Computed values

Q: What does HISS give for the (11-20) face of CdScCsBr6 (P312) (7.0 Å thick layer)?
A: The electron affinity χ is 3.1 eV.